formula	symmetry	case	theory	remark	result
V2Tl	I4/mmm	-	PBEsol+DMFT	-	maximum dynamically screened moment of a d shell in the paramagnetic state 0.273 μ_B; largest instantaneous d-electron local moment 1.952 μ_B; quasi-particle mass in units of the bare band mass 1.380
RbKCaH4	I4mm	-	DFT (LDA)	-	Debye temperature from elastic constants 324.4 K
LaLuV2O8	I-4m2	+1% biaxial strain in the (001) plane, other dimensions held	DD-r2SCANH	-	calculated band gap 5.57 eV
VIrAl2	P4/mmm	-	DFT (LDA)	-	formation energy from the elements -0.49 eV atom⁻¹
CaCuAl6	P4/mmm	-	DFT-HSE06	-	compression modulus 72 GPa
ScNi2P2	P-3m1	-	PET-OMat-S (machine-learned potential)	-	arithmetic mean of the Voigt and Reuss shear moduli 53.11 GPa; polycrystalline Young's modulus (Hill) 140.6 GPa; elastic modulus C11 206.9 GPa; elastic modulus C12 95.42 GPa; elastic modulus C13 94.10 GPa; elastic modulus C33 214.3 GPa
Ti5VNiPd	Pmm2	+4.5% equibiaxial strain in (100), other strain components zero	DFT-r2SCAN	-	density of electronic states g(E) within roughly 0.2 eV on either side of the Fermi level 1.149 states/eV per atom; average in-plane stress (tensile positive) 12.77 GPa
Ga2AlN2As	P3m1	-	OFR2	-	V/N 14.3 Å³ per atom
H5NCl2	Imm2	-	DD-r2SCANH	-	calculated band gap 9.09 eV
AgPtCu	P4/nmm	-	r2SCAN-L	-	calculated band gap 0.00 eV
WGeO4	I41md	-	DFT-PBEsol	doubtful	mean Ge–neighbor distance (6 nearest neighbors) 1.990 Å
L12 CrPt3	Pm-3m	+0.75% biaxial strain in the (001) plane	DFT-PBEsol	without LO-TO splitting	ω_max(Γ) 206 cm^-1